Simulation summary

[r²SCAN] Au substituting for Ta in amorphous Ni50Ta50, averaged over the different sites (remark: this method missed its lab check; a learned potential made the glass; only 2 sites gave a value; sites were chosen for an easy hop of the host's atom): ΔEa vs Ta self-diffusion, vacancy hop (barrier difference − binding) = 0.09 eV